First-principles data

We ran DFT (PBEsol) on SnNiSb (F-43m) (remark: without LO-TO splitting) and found that its top zone-centre optical mode is 144 cm-1.